Compound & Functional & Remark & E_segr vs the same defect in bulk CuAl2 (<0 = bound) [eV] \\
\hline
diffusion of the pair of substitutional Sn and a vacancy on Al sites along the Σ5 (310)[001] symmetric tilt grain boundary in θ-CuAl2 & r²SCAN & not checked against measurements & -1.09 \\